According to PBEsol on r2SCAN+rVV10 geometries, a free-standing (001) film of 12 cation layers cut from polar orthorhombic (Pca21) ZrO2 (polar axis c, with 2 H2O taken up on each face and 1 × (H⁺ taken off on the positive face and H⁺ added on the negative face) per 27 Å² cell) (remark: not checked against measurements; rough, as the bare film leaves this phase) has an E_ads(H2O) per cell vs. the bare slab (negative = favourable) of -5.878 eV.

According to LDA on r2SCAN+rVV10 geometries, a freestanding (001)-oriented HfO2 thin film 4 cation layers thick, cut from the ferroelectric orthorhombic Pca2_1 phase (polar axis ∥ c, 2 (O → 2 F)/26 Å² on each face, +/− faces defined by as-cut P) (remark: not checked against measurements; the film left that phase as it relaxed, and what it became depends on the search; rough, as the bare film leaves this phase) has a reaction energy relative to the bare film per O replaced by 2 F, consuming HF and releasing H2O (negative if favorable) of -2.919 eV.

At the r2SCAN on r2SCAN+rVV10 geometries level, an unsupported (100) nanosheet comprising 8 cationic layers of t-Hf0.5Zr0.5O2 (P42/nmc) (indexing cell: 3.6 × 3.6 × 5.2 Å, cation order: alternating Hf/Zr planes, H2O coverage: 2 per 37 Å² cell on each face) (remark: the same calculation in r2SCAN+rVV10 missed its lab check; rough, as the bare film leaves this phase) shows an integral adsorption energy per H2O, starting from the uncovered film (negative for exothermic uptake) of -1.378 eV.

At the one-shot HSE06 on r2SCAN+rVV10 orbitals and geometries level, a (0001) slab in vacuum with 3 cation layers cleaved from bulk wurtzite ZnO (space group P6_3mc) (2×2 cell, with 1 × (O²⁻ added on the positive face and O²⁻ taken off on the negative face) per 36 Å² cell) (remark: not checked against measurements; rough, as the bare film leaves this phase) shows an E(film with charges on its faces) − E(bare film), per charge pair of 2.558 eV.